## bilayer WSe₂ (0° twist, halfway between AbA BcB and AbA CaC), P⊥ = 1 GPa, sites bottom → top, anions uppercase
optB86b-vdW results
remark: not checked against measurements; sensitive to the choice of valence shells
energy (enthalpy) relative to AbA BcB stacking: 22.42 meV per unit cell
interlayer spacing between the facing atomic planes: 3.185 Å

## bilayer WS₂ (0° twist, halfway between AbA BcB and AbA CaC), P⊥ = 2 GPa, sites bottom → top, anions uppercase
optB86b-vdW results
remark: not checked against measurements; sensitive to the choice of valence shells
energy (enthalpy) relative to AbA BcB stacking: 26.12 meV per unit cell
interlayer spacing between the facing atomic planes: 2.969 Å